Calculations on AgGaSiSe4 (I-4) (at 300 K) with r2SCAN+rVV10 yield a lattice thermal conductivity along the a axis within a single 100 nm grain of 1.2 W m⁻¹ K⁻¹, a lattice thermal conductivity along the b axis within a single 100 nm grain of 1.2 W m⁻¹ K⁻¹ and an intragranular κ_lat along the c axis (grain size 100 nm) of 1.4 W m⁻¹ K⁻¹.
With r2SCAN+rVV10, we obtain for the magnesium bismuth antimonide Mg3BiSb (P2_1/m) (temperature: 300 K) a 50% thermal conductivity accumulation frequency of 25 cm-1 and a 90% thermal conductivity accumulation frequency of 79 cm-1.